First-principles data

Within LDA, ordered AlAs<sub>0.5</sub>Sb<sub>0.5</sub> (space group R3m, rhombohedral) is found to have a formation energy of -0.30 eV per atom.